When O vacancy in Sc3GaO6 (space group R-3) is calculated with the study of a defect in HSE06 (on r2SCAN's structures), the donor level below the CBM (HSE06) is 2.57 eV, the acceptor transition level of the defect above the valence band maximum (HSE06) is 5.47 eV and the HSE06 energy separation between the deepest defect level and the nearest band edge is 2.73 eV.
When interstitial W in 2H-MoS2 (space group P63/mmc) is calculated with the study of a defect in HSE06 (with r2SCAN+rVV10's lattice and size correction), the donor level below the CBM (HSE06) is 0.33 eV, the acceptor transition level of the defect above the valence band maximum (HSE06) is 1.13 eV and the HSE06 energy separation between the deepest defect level and the nearest band edge is 0.66 eV.
We ran the study of a defect in HSE06 (with r2SCAN's lattice and size correction) on a Cu_{i} center in cubic Ti3Zn2O8 and found that its donor level below the CBM (HSE06) is 0.35 eV and its HSE06 energy separation between the deepest defect level and the nearest band edge is 1.48 eV.
We ran the study of a defect in HSE06 (with r2SCAN's lattice and size correction) on a Sb_{Zr} center in Zr7O11N2 (space group P1, #1) and found that its donor level below the CBM (HSE06) is 1.50 eV, its acceptor transition level of the defect above the valence band maximum (HSE06) is 3.08 eV and its HSE06 energy separation between the deepest defect level and the nearest band edge is 1.50 eV.